Computed values

cubic CuGaCr₄Te₈ in F4̄3m
functional: r2SCAN+rVV10
remark: metallic, and in good metals electrons carry most of the heat
bulk/shear modulus ratio: 2.18
speed of longitudinal sound waves: 3.96 km/s
v_t: 2.11 km/s
v_m: 2.36 km/s
Debye temp.: 238 K
minimal lattice thermal conductivity (k_min): 0.52 W/m·K

MnIn2HfO6 in R3
functional: r2SCAN+U
bulk/shear modulus ratio: 2.73
speed of longitudinal sound waves: 5.83 km/s
v_t: 2.89 km/s
v_m: 3.25 km/s
Debye temp.: 416 K
minimal lattice thermal conductivity (k_min): 1.2 W/m·K

monoclinic La₂Fe₂Si₂B in C2/m
functional: DFT (r2SCAN)
remark: metallic, and in good metals electrons carry most of the heat
bulk/shear modulus ratio: 1.57
speed of longitudinal sound waves: 4.85 km/s
v_t: 2.85 km/s
v_m: 3.16 km/s
Debye temp.: 354 K
minimal lattice thermal conductivity (k_min): 0.84 W/m·K

triclinic AgCrF₆ in P1̄
functional: r2SCAN+U+rVV10
bulk/shear modulus ratio: 2.17
speed of longitudinal sound waves: 3.78 km/s
v_t: 2.02 km/s
v_m: 2.25 km/s
Debye temp.: 290 K
minimal lattice thermal conductivity (k_min): 0.81 W/m·K

NaFe2(SO3)2(OH)·H2O in P-1
functional: r2SCAN+U+rVV10
bulk/shear modulus ratio: 2.31
speed of longitudinal sound waves: 5.03 km/s
v_t: 2.63 km/s
v_m: 2.95 km/s
Debye temp.: 392 K
minimal lattice thermal conductivity (k_min): 1.1 W/m·K

ScFe4B in P6/mmm
functional: DFT (r2SCAN)
remark: metallic, and in good metals electrons carry most of the heat
bulk/shear modulus ratio: 1.80
speed of longitudinal sound waves: 6.72 km/s
v_t: 3.80 km/s
v_m: 4.23 km/s
Debye temp.: 544 K
minimal lattice thermal conductivity (k_min): 1.5 W/m·K

trigonal KGaPH in P3m1
functional: DFT (r2SCAN)
bulk/shear modulus ratio: 1.45
speed of longitudinal sound waves: 5.13 km/s
v_t: 3.08 km/s
v_m: 3.40 km/s
Debye temp.: 374 K
minimal lattice thermal conductivity (k_min): 0.86 W/m·K

hexagonal Y₃CuIn₅ in P6̄2m
functional: DFT (r2SCAN)
remark: metallic, and in good metals electrons carry most of the heat
bulk/shear modulus ratio: 2.00
speed of longitudinal sound waves: 4.08 km/s
v_t: 2.23 km/s
v_m: 2.49 km/s
Debye temp.: 257 K
minimal lattice thermal conductivity (k_min): 0.57 W/m·K

orthorhombic TaMoPt₆ in Pmm2
functional: DFT (r2SCAN)
remark: metallic, and in good metals electrons carry most of the heat
bulk/shear modulus ratio: 2.76
speed of longitudinal sound waves: 4.67 km/s
v_t: 2.31 km/s
v_m: 2.59 km/s
Debye temp.: 310 K
minimal lattice thermal conductivity (k_min): 0.83 W/m·K

Y7Fe2Se2 in Imm2
functional: DFT (r2SCAN)
remark: metallic, and in good metals electrons carry most of the heat
bulk/shear modulus ratio: 1.70
speed of longitudinal sound waves: 4.45 km/s
v_t: 2.55 km/s
v_m: 2.84 km/s
Debye temp.: 288 K
minimal lattice thermal conductivity (k_min): 0.62 W/m·K

orthorhombic La₂SnSb in Cmcm
functional: r2SCAN+rVV10
remark: metallic, and in good metals electrons carry most of the heat
bulk/shear modulus ratio: 1.92
speed of longitudinal sound waves: 3.90 km/s
v_t: 2.16 km/s
v_m: 2.41 km/s
Debye temp.: 222 K
minimal lattice thermal conductivity (k_min): 0.44 W/m·K

BaTaF7 in P21/m
functional: DFT (r2SCAN)
bulk/shear modulus ratio: 1.91
speed of longitudinal sound waves: 3.68 km/s
v_t: 2.04 km/s
v_m: 2.27 km/s
Debye temp.: 277 K
minimal lattice thermal conductivity (k_min): 0.72 W/m·K

cubic NaSbF₆ in Fm3̄m
functional: DFT (r2SCAN)
bulk/shear modulus ratio: 2.39
speed of longitudinal sound waves: 3.65 km/s
v_t: 1.89 km/s
v_m: 2.12 km/s
Debye temp.: 240 K
minimal lattice thermal conductivity (k_min): 0.60 W/m·K

SrTcO3 in Pnma
functional: DFT (r2SCAN)
bulk/shear modulus ratio: 2.34
speed of longitudinal sound waves: 6.85 km/s
v_t: 3.57 km/s
v_m: 4.00 km/s
Debye temp.: 515 K
minimal lattice thermal conductivity (k_min): 1.5 W/m·K

defect chalcopyrite ZnGa2Se4 in I-4
functional: DFT (r2SCAN)
bulk/shear modulus ratio: 1.61
speed of longitudinal sound waves: 3.99 km/s
v_t: 2.33 km/s
v_m: 2.58 km/s
Debye temp.: 266 K
minimal lattice thermal conductivity (k_min): 0.57 W/m·K

Y2PdPtAl4 in Amm2
functional: DFT (r2SCAN)
remark: metallic, and in good metals electrons carry most of the heat
bulk/shear modulus ratio: 1.71
speed of longitudinal sound waves: 5.25 km/s
v_t: 3.00 km/s
v_m: 3.34 km/s
Debye temp.: 372 K
minimal lattice thermal conductivity (k_min): 0.88 W/m·K